{"compound": "SnGeO4", "space_group": "P2/c", "method": "DFT (PBE)", "average volume per atom [Å3/atom]": 10.9}